Computed values

CrBaSb2 (space group No. 139), -0.8% strain applied along the [001] axis by DFT (PBEsol) -> avg. transverse strain ε_T 0.309 %
Mo2FeRbO8 (space group No. 164), -1.5% strain applied along the [1-100] axis by DFT-LDA -> avg. transverse strain ε_T 0.486 %
BiLiCl6 (space group No. 148), +2% strain applied along the [0001] axis by DFT (PBEsol) -> avg. transverse strain ε_T -0.733 %
ZnSiN2 (space group No. 156), -1% strain applied along the [0001] axis by DFT (PBE) -> avg. transverse strain ε_T 0.200 %